We ran BEEF-vdW on ZnMn2O4 [I41/amd] (remark: in its own antiferromagnetic order) and found that its net spin moment is 0.00 μB/atom.